First-principles data

LiZrPdAl [F-43m], Be substituting for Li, 1 in 8 by hybrid DFT (HSE06) -> calculated electronic gap between occupied and empty levels 0.000 eV
intermetallic Ti4MoIr3(100) [I4/mmm], film thickness 4.4 Å by r²SCAN+SOC -> electron work function 4.36 eV
AgSn2GeAs4 [I-42m], neutral Ag vacancy, 32-atom cell by mBEEF -> near-Fermi-level density of states (DOS, window half-width ≈ 0.4 eV) 0.295 states/eV per atom
Ti2As [Pnma], Sn substituting for As, 1 in 8 by hybrid DFT (HSE06) -> near-Fermi-level density of states (DOS, window half-width ≈ 0.4 eV) 0.600 states/eV per atom
wurtzite-stannite copper zinc germanium sulfide [Pmn2_1] by hybrid DFT (HSE06) -> formation energy -0.57 eV atom⁻¹
NbW3Se4Te4 [P3m1], neutral W-on-Se antisite (site 2 of 4), 36-atom cell by HISS -> near-Fermi-level density of states (DOS, window half-width ≈ 0.4 eV) 0.267 states/eV per atom
intermetallic WCo2Pt(100) [I-4m2], film thickness 3.7 Å by PBEsol+SOC (remark: doubtful: it includes the strain energy of another functional's geometry) -> specific surface energy 3.26 J/m²
HBiSe2O6 [Cmc2_1] by vdW-DF2 -> calculated maximum gap around the Fermi energy 3.465 eV, calculated electronic gap between occupied and empty levels 3.465 eV
stannite Cu2ZnSiTe4 [I-42m], point defect Ni_Zn, 1 out of 4 by DFT (PBEsol) (remark: doubtful: the moment doesn't fit the electron count, so bands are partly filled on this k-mesh) -> total spin magnetic moment of the cell 0.593 μ_B, highest spin moment of any atom 0.263 μ_B
intermetallic Nb9Mo7 [Pm-3m], point defect Sn_Nb (next to 7 Mo and 1 Nb), 1 out of 18 by DFT (PBEsol) -> near-Fermi-level density of states (DOS, window half-width ≈ 0.4 eV) 0.761 states/eV per atom
KB2SbO6 [R-3], neutral point defect Li_i, vs. pure elements, 40 atoms/cell by BEEF-vdW (remark: doubtful: it includes the strain energy of another functional's geometry) -> formation enthalpy -0.36 eV
KScS2 (potassium scandium sulfide) [R-3m], point defect P_S, 1 out of 14 by DFT (PBEsol) (remark: doubtful: the moment doesn't fit the electron count, so bands are partly filled on this k-mesh) -> calculated maximum gap around the Fermi energy 1.327 eV, calculated electronic gap between occupied and empty levels 0.000 eV